Computed values

Calculations on Sn3SiS4Se4 (P2/m) ((100)-plane biaxial strain: -0.75%) with HSE06+D3 yield a computed minimum direct band gap of 1.775 eV, a strain energy of 1.413 meV/atom and an average in-plane normal stress (+ tensile, − compressive) of -1.226 GPa.

With HSE06 hybrid DFT, we obtain for the indium telluride In4Te3 (Pnnm) ((100)-plane biaxial strain: -1.5%) a computed minimum direct band gap of 0.426 eV. Experimentally, unstrained In4Te3 (In4Se3 type, orthorhombic, Pnnm) has a band gap of 0.48 eV (direct).

Calculations on the cadmium mercury oxide Cd3Hg5O8 (P1) (2 GPa) with evGW0@PBEsol yield a computed minimum direct band gap of 1.396 eV.

With AM05, we obtain for Ga2S2Te (I41md) (-3% biaxial strain in the (110) plane, other dimensions held) a computed minimum direct band gap of 2.073 eV.

Calculations on the zinc aluminum gallium oxide Zn4AlGaO7 (P63/mmc) ((0001)-plane biaxial strain: +3%) with HSE06 hybrid DFT yield a computed minimum direct band gap of 3.012 eV.

Calculations on CuGaTeS (Cc) ((001)-plane biaxial strain: +2%) with B3PW91 yield a computed minimum direct band gap of 1.827 eV.

Calculations on cubic LaAlO3 with r2SCANh yield a computed minimum direct band gap of 4.924 eV and a median energy of optical transitions of 10.44 eV. Experimentally, LaAlO3 (perovskite, R-3c) has a band gap of 5.6 eV.

With HSE12, we obtain for Sr2GeO2Te2 (C2/m) a computed minimum direct band gap of 1.616 eV.